Computed values

According to r2SCAN+rVV10, bis(dimethylamino)dimethylsilane adsorbed on amorphous Al2O3 with 7.2 OH per nm² (1.11 nm² cell) (remark: one patch of a glass that a learned potential made; the slab has a lower form) has a shortest distance from the molecule's N to the surface's Al of 2.14 Å, a shortest distance from the molecule's N to the surface's H of 1.72 Å, an adsorption-induced elongation of the molecule's longest-stretched Si-N bond of 6 % and a Bader charge of the adsorbate of 0.06 e. At the harmonic transition-state theory on optB88-vdW//rev-vdW-DF2 level, decomposition of adsorbed Mo(CO)3 to adsorbed Mo(CO)2 and adsorbed CO on the Mo(110) surface (remark: the same calculation in rev-vdW-DF2 missed its lab check on barriers) shows a log10(kf/s⁻¹) at 200 °C of 9.2, a log10(kf/s⁻¹) at 300 °C of 9.9, a log10(kf/s⁻¹) at 400 °C of 10.4 and a lg(k_rev/s⁻¹) at 300 °C, site-normalised, unit coverages of 12.4. At the PBEsol ΔSCF on r2SCAN+rVV10 geometries level, a Si atom (in C3H7Cl2Si; bonded to C and 2 Cl, and to O of the surface) of reacted Si(nPr)Cl3 (split into C3H7Cl2Si (on O) and Cl (on Si)) on dehydrated amorphous SiO2 with strained, exposed Si sites and 1.4 free OH/nm² (areal coverage of 0.69 per square nanometer) (remark: not checked against measurements; one small patch, and a learned potential made the glass; the surface is metastable, as it has a lower form; other products may be lower) shows a core-level Si 2p3/2 binding-energy shift (relative to Si bonded to C and 3 Cl in gaseous Si(nPr)Cl3) of -0.59 eV. According to DFT-LDA, yttrium-doped wurtzite Al0.67Sc0.33N (8.33% of cation sites) ((0001) film, -1% biaxial strain, one Al28Sc16Y4N48 SQS) (remark: not checked against measurements) has a static relative permittivity εr normal to c at constant strain of 10.41 and a static dielectric constant along c at fixed strain of 14.05. At the one-shot HSE06 on r2SCAN+rVV10 orbitals and geometries level, a free-standing (001) film of 8 cation layers cut from monoclinic (P21/c) ZrO2 (with 2 H2O taken up on each face per 27 Å² cell) (remark: not checked against measurements; sensitive to the arrangement of H) shows an ionization energy shift with respect to the bare film (referenced to the bulk band edge, average of both faces) of -1.20 eV. At the LAK on r2SCAN geometries level, an O atom (neighbours Ga at 1.82 Å (which has 3 O), Zn at 2.05 Å (4 O), Zn at 2.15 Å (4 O), In at 2.53 Å (5 O); 2.06 Å from the defect) at an O vacancy (charge +1; the missing O was bonded to 2 Ga and 1 Zn; nearest metals Ga at 1.6 Å, Ga at 1.8 Å, Zn at 2.0 Å, Zn at 3.1 Å and Ga at 3.7 Å) in a-InGaZnO4 at a low density of 5.24 g/cm³ (remark: a learned potential made the glass; this form is never the stable one in HSE06) shows a l = 0 component of the spin population in the atom's PAW augmentation sphere of 0.005 electrons and a p contribution to the atom's net spin in its projector augmented-wave (PAW) sphere of 0.083 electrons. At the r2SCAN meta-GGA level, an O atom (bonded to 1 Ga and 2 Zn; 3.64 Å from the defect) at an O vacancy holding one H (charge -1; as H on metal; the missing O was bonded to 3 Ga and 1 Zn; nearest metals Ga at 2.0 Å, Ga at 2.2 Å, Ga at 2.4 Å, Zn at 2.4 Å and Ga at 3.0 Å) in amorphous In-Ga-Zn oxide (In:Ga:Zn = 1:3:2) (remark: such values missed their lab check; a learned potential made the glass; it may ionize in a larger cell; metals trap two of the electrons, and in HSE06 such forms are almost never as stable as charge +1; includes a lasting rearrangement of the glass) shows a ¹⁷O quadrupolar coupling constant C_Q of 5.36 MHz and an asymmetry ηQ of the quadrupole coupling tensor of 0.31. At the transition-state theory on RPBE//r2SCAN+rVV10 level, the etch step (*Si)2GeCl2 + HCl(g) → (*Si)GeCl3 + *SiH (HCl breaking the Ge-Si back bond; once the site has reacted with 1 Cl2; Ge in place of the reacting Si atom) on Si(100)-(2×1), with one Cl on each dimer atom (1.18 nm² cell) (remark: r2SCAN+rVV10 missed its lab check on barriers; a lower path may exist; includes the strain of a crowded layer) shows a log10 of the rate per vacant site in s⁻¹ for barrier crossing from the gas phase, 1 Torr and 25 °C of -31.2, a log10 of the rate per vacant site in s⁻¹ for barrier crossing from the gas phase, 1 Torr and 250 °C of -16.7, a log10 of the rate per vacant site in s⁻¹ for barrier crossing from the gas phase, 1 Torr and 600 °C of -8.9 and a common logarithm of the elementary-step rate constant in s⁻¹ at 25 °C, referenced to the adsorbed state of -24.2. At the scalar-relativistic ωB97M-V level, an isolated neutral Li–Br atom pair (lowest state found, E(AB) − E(A) − E(B)) (remark: not checked against measurements) shows an E_int at R = 0.8 Å of 58.55 eV, an E_int at R = 0.9 Å of 39.39 eV, an E_int at R = 1 Å of 26.86 eV, an E_int at R = 1.1 Å of 17.78 eV, an E_int at R = 1.2 Å of 11.02 eV and an E_int at R = 1.3 Å of 6.085 eV. According to r2SCAN+rVV10, tetragonal (P42/nmc) HfO2 with Ti on 12.5% of the cation sites (clamped to the polar phase's (001) plane at -2% biaxial strain, in its own lowest orientation, one quasi-random Hf28Ti4O64 cell) (remark: the tetragonal cell is distorted, and is tetragonal only on average) has a ρ of 9.841 g/cm3 and an effective polar phonon frequency of 250 1/cm. At the CCSD(T)//ωB97X-D3(BJ) level, the electron-induced dipolar dissociation of gaseous GeCl2Br2 into Cl⁻ and GeClBr2⁺ (remark: not checked against measurements) shows an Eth (thermochemical, 0 K) of 8.38 eV. At the ωB97M-V/C-PCM//B3LYP-D4 with no outer waters and a literature proton hydration energy level, the reaction [MoO2(C3H2O4)(OH)(H2O)]⁻(aq) ⇌ [MoO3(C3H2O4)(H2O)]²⁻(aq) + H⁺(aq) (ligand, in any protonation state: malonate) (remark: the same calculation in ωB97M-V/SMD missed its lab check) shows a −log Ka at 25 °C of 8.9. At the HSE06 hybrid DFT level, an O vacancy with added S near the interface of amorphous SiO2 on amorphous InGaZnO4 (model 2) (0.5 Å into the amorphous InGaZnO4 from interface 1) (remark: one site in one model) shows a net spin magnetic moment in charge state +3 of 1 μ_B, a minimum bond length at the S atom (S–O bond), charge state +3 of 1.544 Å, an IAO charge of the S atom, charge state +3 of 0.55 e and a peak single-atom spin from Hirshfeld population analysis, on S, in the +3 charge state of 0.62 μ_B. At the r2SCAN+rVV10//rev-vdW-DF2 level, the reaction Ti(NH2)Cl4* → TiCl4* + NH2* on N/Ti-terminated TiN(100) (remark: the same calculation in rev-vdW-DF2 missed its lab check) shows an Ea from the adsorbed reactant of 1.19 eV. According to HSE06 on r2SCAN geometries, an O atom (bonded to 2 Ga and 1 Zn; to 2 Ga without the defect; 3.22 Å from the defect) at an O vacancy holding two H (charge 0; as two H on metals; the missing O was bonded to 2 Ga and 2 Zn; nearest metals Ga at 1.9 Å, Zn at 2.3 Å, Zn at 2.7 Å, Zn at 3.0 Å and Ga at 3.0 Å) in amorphous Ga-Zn-O with Ga:Zn = 1:1 (remark: such values missed their lab check; a learned potential made the glass) has a ¹⁷O quadrupolar coupling constant C_Q of 5.48 MHz. At the ωB97M-V//ωB97X-D3(BJ) level, the gas-phase dissociative electron attachment e⁻ + CF3CN → CF3⁻ + CN (parent molecule: trifluoroacetonitrile) (remark: not checked against measurements) shows an Eth (thermochemical, 0 K) of 3.27 eV.